Q: What does PET-OMAD-S (machine-learned potential) give for Ta4Ir (I4/m)?
A: The mean atomic volume is 17 A^3/atom.

Task: estimate the TASK result for the D019 Co3Pt(0001) surface (4.1 Å film).
Answer: density of states N(E) averaged over approximately E_F ± 0.2 eV 0.755 states/eV per atom, electron spin polarization in an energy window around E_F -71.36 % and highest spin magnetic moment among all atomic sites 2.159 Bohr magnetons

Task: estimate the hybrid DFT (HSE06) result for the Mg2AuGaSe4(100) surface (I-42m) (5.9 Å film).
Answer: γ_surf 0.5 J/m^2

Q: What does DFT (PBEsol) give for the point defect Cu(i)× in K2CuPbN6O12 (Fmmm) (44-atom cell) (remark: doubtful)?
A: The density of states N(E) averaged over approximately E_F ± 0.4 eV is 0.148 states/eV per atom, the total magnetic moment per cell is 0.864 Bohr magnetons and the highest spin magnetic moment among all atomic sites is 0.189 Bohr magnetons.

Task: estimate the DFT (PBEsol) result for the KCuO2(100) surface (Cmcm) (6.7 Å film).
Answer: E_vac − E_CBM 3.8 eV

Task: estimate the DFT (r2SCAN) result for the point defect Mg(Zn)× (site 1 of 2) in MgCdZnO3 (P2/m) (24-atom cell).
Answer: calculated maximum gap around the Fermi energy 1.273 eV and calculated HOMO-LUMO gap 1.273 eV

Task: estimate the DFT (r2SCAN) result for In4Al2AsSb5 (C2).
Answer: hole eff. mass (directional harmonic avg.) 0.095 m0

Q: What does DFT (r2SCAN) give for Ti2PS2 (R-3m)?
A: The calculated band gap is 0.0 eV.

Task: estimate the DFT-LDA result for the point defect V(Te)× (site 2 of 3) in Sr2GeTe4 (Ama2) (28-atom cell, from the pure elements) (remark: doubtful: it includes the strain energy of another functional's geometry).
Answer: defect formation enthalpy ΔH_f 1.6 eV

Q: What does MACE-MPA-0 (machine-learned potential) give for Ni4Cu2Ag2In3Sn (Imm2)?
A: The K_0 is 82 GPa.

Q: What does hybrid DFT (HSE06) give for the point defect V(Sc)× (site 1 of 3) in Mg4Sc5Au (P4/mmm) (40-atom cell)?
A: The density of states N(E) averaged over approximately E_F ± 0.4 eV is 0.692 states/eV per atom.

Q: What does SOGGA11 give for the point defect Cl(S) (site 1 of 3) in wurtzite-stannite Cu2ZnGeS4 (1 in 16)?
A: The total magnetic moment per cell is 0.926 Bohr magnetons and the highest spin magnetic moment among all atomic sites is 0.166 Bohr magnetons.

Task: estimate the DFT (r2SCAN) result for the Na2Li2CaBi2(11-20) surface (R-3m) (7.4 Å film).
Answer: ionisation energy 3.9 eV

Q: What does DFT (PBEsol) give for the Bi2AsS2(010) surface (C2/m) (4.0 Å film)?
A: The γ_surf is 0.4 J/m^2.

Q: What does DFT-LDA give for a neutral W vacancy (site 2 of 3) in TaW6Mo (Cmmm) (32-atom cell, from the pure elements) (remark: doubtful: it includes the strain energy of another functional's geometry)?
A: The defect formation enthalpy ΔH_f is 3.9 eV.

Q: What does hybrid DFT (HSE06) give for the point defect Cd(Tl) in TlO4Br (Pnma) (1 in 4)?
A: The calculated maximum gap around the Fermi energy is 1.968 eV and the calculated HOMO-LUMO gap is 0.000 eV.